DFT results

compound; space group; theory; second-order elastic constant C11 [GPa]; second-order elastic constant C12 [GPa]; second-order elastic constant C13 [GPa]; second-order elastic constant C33 [GPa]; second-order elastic constant C44 [GPa]
In2Pd3Ca; P63/mmc; r²SCAN; 165; 91.0; 59.4; 107; 35.6